formula; symmetry; case; method; remark; result
amorphous Ga-Zn-O with Ga:Zn = 5:1; -; "O atom (neighbours Ga at 1.79 Å (which has 4 O), Ga at 1.91 Å (5 O), Ga at 2.01 Å (4 O); 2.52 Å from the defect) at interstitial H (charge -1; as H on metal; nearest metals Ga at 1.6 Å, Ga at 2.3 Å, Ga at 2.6 Å, Ga at 3.0 Å and Ga at 3.2 Å)"; r2SCAN ΔSCF; "not checked against measurements; a learned potential made the glass; usually not the lowest form at this charge; without the cell's charged background, about 0.2 eV higher per unit of positive charge"; oxygen 1s core-level binding energy minus its mean value in the film without defects -0.45 eV
MoO2I on (110)-oriented tetragonal MoSi2 with a mixed Mo/Si terminating layer; -; -; detailed balance with unit sticking on optB88-vdW//rev-vdW-DF2; the same calculation in rev-vdW-DF2 missed its lab check on binding energies; "log10 of the desorption rate constant in s⁻¹ at 200 °C -32.3; log10 of the desorption rate constant in s⁻¹ at 300 °C -23.4; log10 of the desorption rate constant in s⁻¹ at 400 °C -17.2"
In substituting for Hf near the a-HfO2/a-InGa3Zn2O8 interface; -; 1.8 Å into the amorphous HfO2 from interface 1, at a site bonded to 6 O; hybrid DFT (HSE06); "one site in one model; involves a charge at which the stack's own anions bond to each other; this method missed its lab check"; U_eff (q = 0) -0.69 eV
glassy La2Si2O7; -; one triplet O2 molecule, at one cell's lowest site, centred 2.81 Å from the nearest atom of the undisturbed glass, closest contact O to O 2.65 Å; rev-vdW-DF2 on r2SCAN+rVV10 geometries; "not checked against measurements; a learned potential made the glass; the search can miss sites where the gas takes an electron or reacts"; energy of solution from the gas phase (negative if energetically favourable) -0.17 eV
α-cristobalite SiO2(101) with 4.9 single silanols per nm²; -; band of the bend of OH bonded to Hf and Si (one mode per cell) at the reacting site after the step Hf-O-H* + TiCl4 → Hf-O-TiCl3* + HCl (earlier: HfCl4 binds at O-H and loses Cl as HCl, then H2O replaces the grafted group's Cl with OH, releasing HCl (three times)), 1.6 nm² cell; DFT (PBEsol); "such values missed their lab check in r2SCAN+rVV10; the product may have lower forms"; harm. freq. 1075 cm^-1
oxygen vacancy (V_O) in amorphous indium germanium oxide with In:Ge = 5:1; -; mean over sites, Fermi level at the conduction band minimum, against ½O2; DFT (r2SCAN); "a learned potential made the glass; not checked against measurements"; charged-state formation energy (q = +2) 2.16 eV
cubic yttrium sesquioxide; Ia-3; Mn substituting for Y, charge +1, spin 3/2, on the Y site with 6 O at a mean 2.28 Å, about S6 symmetry, nucleus: O with 1 Mn at 2.00 Å and 3 Y at 2.34 to 2.36 Å, 2.0 Å from the atom with the most spin, mean of 6 alike; hybrid DFT (HSE06); -; N_p↑ − N_p↓ in the atom's PAW sphere -0.036 electrons
wurtzite AlN; P63mc; Be on Al's site next to Ge on Al's site, charge +1, C1 symmetry, local vibrational mode: the only one, in a phonon gap; PBEsol at r2SCAN's lattice; its lab check passed, but had no case like this; harm. freq. 590 cm^-1
4H-SiC; P63mc; Nb on Si's site, 4H polytype, charge 0, spin 1/2, on the quasi-cubic site of Si, about C1 symmetry, nucleus: Nb with 4 C at 2.02 to 2.12 Å, part of the defect and with the most spin; PBEsol on HSE06 geometries; "transition-metal guests' couplings missed their lab check; not fully relaxed; the orbital term is left out, and may be large"; anisotropic hyperfine constant b of ⁹³Nb (A∥ = a + 2b) -62.4 MHz
MoN; Pnma; P migration by the interstitial mechanism, at rest P takes a site of N and pushes that atom out, in the slowest direction, along [100]; r2SCAN+rVV10 + harmonic transition-state theory on rescaled r2SCAN geometries and vibrations; "not checked against measurements; the small cell strains the interstitial, raising its energy; the small cell strains the saddle, raising its energy; one saddle of the network is mostly a move of host atoms, with an assumed prefactor; a lower path may have been missed; most of the impurity would be trapped at vacancies, so a measured diffusivity would be lower; reaching this path from the most stable site may cost more"; "log10 of the diffusion coefficient in m²/s at 100 °C -59.3; log10 of the diffusion coefficient in m²/s at 400 °C -35.8; log10 of the diffusion coefficient in m²/s at 800 °C -24.9; diffusion activation energy Q (from the slope of the Arrhenius plot at 400 °C) 3.90 eV; log10 D_0 (D_0 in m²/s, T = 400 °C) -6.6"
Ir in place of one Al atom 4.3 Å below the Al/Rh-terminated RhAl(110) surface; -; -; RPBE on rescaled rev-vdW-DF2 geometries; the same calculation in rev-vdW-DF2 missed its lab check on pure metals; reaction energy ΔE for host + Ir(s) → Ir-substituted host + Al(s) 3.51 eV
H/Ge(111) at a coverage of one H on every top-layer Ge atom; -; etch step (*Ge)SiH3 → *GeH + SiH2(g) (SiH2 leaving), 1.25 nm² cell; HSE06-D3(BJ)//r2SCAN+rVV10 with a ωB97M-V cluster correction; "r2SCAN+rVV10 missed its lab check on barriers; a lower path may exist; no saddle was found"; ΔE‡ 2.90 eV
the gas-phase ligand exchange Rh(EtCp)(CO)2 + Al(CH3)3 → Rh(CH3)(CO)2 + Al(EtCp)(CH3)2; -; -; ωB97X-D3(BJ); -; "length of the reacting Rh–C bond in the first reactant 2.22 Å; first-reactant Mayer bond order for the Rh–C bond that undergoes reaction 1.67; Hirshfeld charge of Rh in the first reactant 0.21 e; r(Al-C) for the reacting bond of reactant 2 1.96 Å; Mayer bond index for the Al-C bond that reacts in the second reactant 1.05; Al Hirshfeld charge (reactant 2) 0.59 e"
monoclinic hafnium(IV) oxide; P21/c; complex of Mg substituting for Hf and Y substituting for Hf, charge 0, spin 1/2, about C1 symmetry, nucleus: Mg with 6 O at 1.98 to 2.30 Å, part of the defect, 2.3 Å from the atom with the most spin; r2SCAN on HSE06 geometries; -; net spin within the atom's Voronoi cell 0.001 electrons
amorphous In-Zn oxide (In:Zn = 2:1); -; "O atom (bonded to 4 In; 3.25 Å from the defect) at an O vacancy (charge 0; the missing O was bonded to 2 In and 1 Zn; nearest metals In at 1.5 Å, In at 1.9 Å, Zn at 2.1 Å, Zn at 3.6 Å and In at 3.6 Å)"; LAK on r2SCAN geometries; "such values missed their lab check; a learned potential made the glass; includes a lasting rearrangement of the glass"; NQCC C_Q for ¹⁷O 2.15 MHz
hafnium zirconate (HfZrO4); Pc; complex of Al substituting for Hf and Si substituting for Hf, polar orthorhombic phase, Hf and Zr in alternate (001) planes, charge 0, spin 1/2, about C1 symmetry, nucleus: O with 1 Al at 1.83 Å and 1 Zr at 2.15 Å, with the most spin; hybrid DFT (HSE06); a lower, rearranged state exists; "¹⁷O isotropic hyperfine coupling constant -47.6 MHz; uniaxial hyperfine constant b of the oxygen-17 nucleus (A∥ = a + 2b) -109 MHz; nuclear quadrupole coupling constant of ¹⁷O -11.5 MHz; asymmetry parameter η 0.54; net spin within the atom's Voronoi cell 0.696 electrons; net s-electron spin within the atom's projector augmented-wave sphere 0.011 electrons"
hydroxylated (0001) slab of hexagonal La2O3 (OH coverage: 10.0 nm⁻²); -; "surface O atom (bonded to 2 La, and to Hf of the adsorbate; 0.2 Å below the adsorbate-free surface's top heavy atom) beside the adsorbed product of the step O-Hf(NMe2)3* + H2O → O-Hf(NMe2)2(OH)* + HNMe2 (earlier: Hf(NMe2)4 binds at O-H and loses NMe2 as HNMe2), coverage 0.83 per nm²"; HSE06 ΔSCF on r2SCAN+rVV10 geometries; "its lab check passed, but had no case like this; one of several forms of this termination; the surface is metastable, as it has a lower form; the substrate's O line converged slowly; the product may have lower forms; a little less sure, as it converged slowly"; O 1s binding energy shift relative to the substrate peak 0.34 eV
m-zirconium(IV) oxide; -; complex of N substituting for O and Si substituting for Zr, charge 0, spin 1/2, on the O site with 4 Zr at a mean 2.21 Å, about C1 symmetry, nucleus: O with 3 Zr at 2.07 to 2.17 Å, 2.41 Å from the atom with the most spin; hybrid DFT (HSE06); this charge is never the stable one; N_p↑ − N_p↓ in the atom's PAW sphere 0.116 electrons
amorphous In-Zn-O with In:Zn = 1:2; -; "Zn atom (bonded to 3 O and 1 H; to 4 O without the defect; 1.83 Å from the defect) at an O vacancy holding one H (charge +1; as H on metal; the missing O was bonded to 4 Zn; nearest metals Zn at 1.9 Å, Zn at 1.9 Å, Zn at 2.0 Å, Zn at 2.5 Å and Zn at 3.5 Å)"; DFT (r2SCAN); "such values missed their lab check; a learned potential made the glass"; "C_Q(⁶⁷Zn) -24.5 MHz; electric field gradient asymmetry parameter 0.86"
Br-covered Ir(100) at a coverage of 13.6 Br atoms/nm², starting from the clean surface; -; 1.18 nm² cell; r2SCAN+rVV10; a rebuilt layer, which a real surface needn't reach; "mean Bader charge before modification of surface Ir bonded to 1 Br of the added atoms -0.06 e; mean atoms-in-molecules (AIM) Bader charge after the modification for surface Ir having 1 added Br in its coordination shell 0.10 e; average initial length of the Ir–Ir back bonds left unbroken by the modification, for surface Ir atoms that bond to 1 added Br 2.670 Å; mean Ir–Ir back-bond length after modification, intact back bonds of surface Ir bonded to 1 added Br 2.676 Å"
Si replacing C near the SiO2/4H-SiC interfaces on both polar faces (model 3); -; 0.5 Å into the 4H-SiC from interface 2, the C face, (000-1), of 4H-SiC against SiO2, at a site bonded to 4 Si; TASK; "one site in one model; includes a wider rearrangement of the stack; not converged with the cell's size; the same calculation in HSE06 missed its lab check"; U_eff (q = +1) 1.54 eV
amorphous indium gallium zinc oxide with an atomic ratio of In:Ga:Zn = 4:1:1; -; Ga atom (bonded to 4 O at 1.83 to 1.88 Å), defect-free, quenched sample 7; r2SCAN with semicore states; "such values missed their lab check; a learned potential made the glass"; gallium-71 quadrupolar coupling C_Q 12.7 MHz
Ta2AlC; P63/mmc; interstitial B (B_i) diffusion, at rest B takes a site of C and pushes that atom out, in the fastest direction, within the (001) plane; r2SCAN + harmonic transition-state theory; "not checked against measurements; the lowest interstitial has a host atom off its site, which may take a high barrier to reach; in the undisturbed crystal it would dissolve less, bind to vacancies more strongly and perhaps move faster; most of the impurity would be trapped at vacancies, so a measured diffusivity would be lower; reaching this path from the most stable site may cost more"; "log10 of the diffusion coefficient in m²/s at 100 °C -25.2; log10 of the diffusion coefficient in m²/s at 400 °C -16.9; log10 of the diffusion coefficient in m²/s at 800 °C -13.1; diffusion activation energy Q (from the slope of the Arrhenius plot at 400 °C) 1.37 eV; log10 D_0 (D_0 in m²/s, T = 400 °C) -6.7"
shorted parallel-plate capacitor made of (0001)-oriented WZ Ga0.67Sc0.33N and (001)-oriented, ruthenium-terminated RuAl electrodes; -; 8 cation planes thick, ordered alloy with zigzag chains of the rarer cation, CsCl-type RuAl strained to fit the film, single domain; RPBE on r2SCAN+rVV10 geometries; "the same calculation in HSE06 missed its lab check; an interface reacted"; "n-type Schottky barrier with polarisation pointing away from the interface 1.57 eV; electron barrier Φ_e at the interface with positive bound polarization charge 1.04 eV; hole barrier Φ_h at the interface with negative bound polarization charge 1.60 eV; hole barrier height for polarization directed toward the interface 2.13 eV"